Calculated properties

Compound & Symmetry & Theory & Inverse volume compressibility [GPa] & expt. \\
\hline
ScCo$_6$Ge$_6$ & P$\bar{6}$2m, #189 & r2SCAN meta-GGA & 163 & - \\
CeTi2O6 & C2/c & r2SCAN meta-GGA & 138 & - \\
Ta$_3$Nb$_4$Co$_6$ & R$\bar{3}$m, #166 & r2SCAN meta-GGA & 161 & - \\
SmSnF$_7$ & P2$_1$/c, #14 & r2SCAN meta-GGA & 47.4 & - \\
PbVO$_3$Cl & Pnma, #62 & r2SCAN+rVV10 & 47.4 & - \\
tetragonal tungsten trioxide & P4/ncc, #130 & r2SCAN meta-GGA & 76.2 & WO3 (P21/c): bulk modulus 27 GPa \\
Ba$_7$Ca$_2$ & P$\bar{3}$1m, #162 & r2SCAN meta-GGA & 9.3 & - \\
Ge$_3$As$_2$P & C2/m, #12 & r2SCAN+rVV10 & 23.4 & - \\
BaRhPtSn$_2$ & P4/nmm, #129 & r2SCAN meta-GGA & 86.8 & - \\
Ba$_3$ZnGe$_2$O$_8$ & P$\bar{3}$m1, #164 & r2SCAN meta-GGA & 96.3 & - \\
Ba$_3$Ag$_2$ & R$\bar{3}$, #148 & r2SCAN meta-GGA & 15.4 & - \\
ZnGaAlTeSe3 & P1 & r2SCAN+rVV10 & 43.9 & - \\
Sr$_2$TiNbO$_6$ & P4/mmm, #123 & r2SCAN+U & 186 & - \\
ZrRu$_6$Ga$_5$ & Cmmm, #65 & r2SCAN meta-GGA & 216 & - \\
Ca3InAs3 & Pnma & r2SCAN+rVV10 & 49.1 & - \\
ZnSiO3 & Ibam & r2SCAN meta-GGA & 32.1 & ZnSiO3 (clinopyroxene P21/c): bulk modulus 68 GPa (high-pressure phase) \\